Q: What does r²SCAN+U give for MnP2O7 (#2)?
A: The density is 3.22 g/cm³ and the energy above competing phases is -22 meV/atom.

Q: What does HSE give for orthorhombic arsenic pentoxide?
A: The computed band gap is 3.8 eV.

Task: estimate the r²SCAN result for Li3Ca2PN4 (#11).
Answer: volume 11 Å³/atom

Task: estimate the r²SCAN result for a neutral Zn vacancy in KZnH3 (C2/c) (Zn-rich).
Answer: formation energy 0.8 eV